Q: What does ωB97M-V//ωB97X-D3(BJ) give for the gas-phase H-loss channel [BH(NH2)]⁺ → [B(NH2)]⁺ + H (remark: not checked against measurements)?
A: The dissociation energy D_0 is 5.11 eV.

Task: estimate the ωB97M-V//ωB97X-D3(BJ) result for the gas-phase F-loss channel [VF4]⁺ → [VF3]⁺ + F (remark: not checked against measurements).
Answer: dissociation energy D_0 4.01 eV

Task: estimate the ωB97M-V//ωB97X-D3(BJ) result for the gas-phase dissociation GeCl3(SMe)⁺ → GeCl2(SMe) + Cl⁺ (remark: not checked against measurements).
Answer: dissociation energy D_0 7.39 eV

Task: estimate the ωB97M-V//ωB97X-D3(BJ) result for the gas-phase dissociation n-C4F9⁺ → 1-C4F8⁺ + F (parent molecule: nonafluorobutyl radical) (remark: not checked against measurements).
Answer: dissociation energy D_0 3.81 eV

Q: What does ωB97M-V//ωB97X-D3(BJ) give for the gas-phase dissociation InH(OiPr)⁻ → In(OiPr) + H⁻ (remark: not checked against measurements)?
A: The dissociation energy D_0 is 2.03 eV.

Task: estimate the ωB97M-V//ωB97X-D3(BJ) result for the gas-phase dissociation GeMe3(OPh)⁺ → GeMe3⁺ + OPh (remark: not checked against measurements).
Answer: dissociation energy D_0 2.10 eV

Q: What does ωB97M-V//ωB97X-D3(BJ) give for the gas-phase dissociation RhCp(N2)⁺ → RhCp + N2⁺ (remark: not checked against measurements)?
A: The dissociation energy D_0 is 10.18 eV.

Task: estimate the ωB97M-V//ωB97X-D3(BJ) result for the gas-phase dissociation Ga(OH)2⁺ → Ga(OH) + OH⁺ (remark: not checked against measurements).
Answer: dissociation energy D_0 7.26 eV